First-principles data

Al2CrS4 in I-4 / r2SCAN / largest local spin moment inside an integration sphere: 3.36 μB
SrFe4Ge6 in I-42m, #121 / r2SCAN / largest local spin moment inside an integration sphere: 1.96 μB / ΔE (lowest non-altermagnetic order minus lowest altermagnetic order): -38 meV per magnetic atom
Mn2NiRh5 in Pbam, #55 / r2SCAN / largest local spin moment inside an integration sphere: 3.68 μB / ΔE (lowest non-altermagnetic order minus lowest altermagnetic order): -26 meV per magnetic atom
Ba3Mn2RuO9 in R3m / r2SCAN+U / largest local spin moment inside an integration sphere: 2.57 μB
FeTa2Se4 in C2/m / r2SCAN / largest local spin moment inside an integration sphere: 3.23 μB
Fe4Ir5Zn in P4/mmm, #123 / r2SCAN / largest local spin moment inside an integration sphere: 3.38 μB
FeSeO4 in Pmn21 / r2SCAN+U / largest local spin moment inside an integration sphere: 3.47 μB / ΔE (lowest non-altermagnetic order minus lowest altermagnetic order): -2.8 meV per magnetic atom
Ti3V2Zn in P4/mmm, #123 / r2SCAN / largest local spin moment inside an integration sphere: 2.12 μB
Mn6GaC in R-3, #148 / r2SCAN / largest local spin moment inside an integration sphere: 3.00 μB
RaMn(PO4)2 in C2/m / r2SCAN+U / largest local spin moment inside an integration sphere: 2.55 μB
NbTcO4 in I41md / r2SCAN / largest local spin moment inside an integration sphere: 1.03 μB / mean spin splitting ⟨ΔE_s⟩ of the filled bands (topmost 1 eV): 0.105 eV / average spin splitting in the lowest 1 eV of unoccupied states: 0.11 eV / ΔE (lowest non-altermagnetic order minus lowest altermagnetic order): 47 meV per magnetic atom
CoRu3Ga4 in P4/mmm, #123 / r2SCAN / largest local spin moment inside an integration sphere: 0.89 μB
Ba3Ti2VO9 in C2/m, #12 / r2SCAN+U / largest local spin moment inside an integration sphere: 0.78 μB
FeAu3O6 in C2/m, #12 / r2SCAN+U / largest local spin moment inside an integration sphere: 3.95 μB
Sc6ReO12 in R-3 / r2SCAN / largest local spin moment inside an integration sphere: 0.44 μB
Ag(AsF6)F in Imma / r2SCAN / largest local spin moment inside an integration sphere: 0.47 μB / mean spin splitting ⟨ΔE_s⟩ of the filled bands (topmost 1 eV): 0.014 eV / average spin splitting in the lowest 1 eV of unoccupied states: 0.012 eV / ΔE (lowest non-altermagnetic order minus lowest altermagnetic order): 0.0 meV per magnetic atom
Na2Cu2USe4 in C2/m, #12 / r2SCAN / largest local spin moment inside an integration sphere: 2.04 μB
Ba2FeRuO6 in Fm-3m, #225 / r2SCAN+U / largest local spin moment inside an integration sphere: 3.94 μB
K2U3N6 in C2/m, #12 / r2SCAN / largest local spin moment inside an integration sphere: 0.90 μB
Zr2Co3Ge in P63/mmc / r2SCAN / largest local spin moment inside an integration sphere: 0.79 μB
PuS2I2 in C2/m, #12 / r2SCAN+rVV10 / largest local spin moment inside an integration sphere: 4.19 μB
BaSc2P2 in P-3m1, #164 / r2SCAN+rVV10 / largest local spin moment inside an integration sphere: 0.21 μB
AgIrF6 in R-3, #148 / r2SCAN / largest local spin moment inside an integration sphere: 0.80 μB
Gd2FeSbO7 in Imma, #74 / r2SCAN+U / largest local spin moment inside an integration sphere: 6.85 μB / mean spin splitting ⟨ΔE_s⟩ of the filled bands (topmost 1 eV): 0.055 eV / average spin splitting in the lowest 1 eV of unoccupied states: 0.020 eV / ΔE (lowest non-altermagnetic order minus lowest altermagnetic order): 0.5 meV per magnetic atom